Calculated properties

Sc3GaAl4N8 [Cm], -1% biaxial strain in the (010) plane / MS-B86bl (remark: doubtful) / hole mass (harmonic mean over directions) 3.883 m_e